Crystal  Space group  Functional  Remark  Result
InScSeTe$_{2}$  P2/m, monoclinic  optB88-vdW  -  electronic density of states near the Fermi level (within about 0.2 eV) 0.489 states/eV per atom
NbS$_{5}$Ta  Cm, monoclinic  mBJ  -  average electron effective mass 0.71 m_0
BaMnS$_{3}$  P6$_{3}$/mmc, hexagonal  DFT-PBE  doubtful  electronic density of states near the Fermi level (within about 0.2 eV) 0.160 states/eV per atom; spin polarization near the Fermi level -35.07 %
1T-TaTe$_{2}$  P$\bar{3}$m1, trigonal  r2SCAN+rVV10  -  electronic density of states near the Fermi level (within about 0.2 eV) 0.539 states/eV per atom; ⟨v$_{F}$⟩ 5.768 10⁵ m/s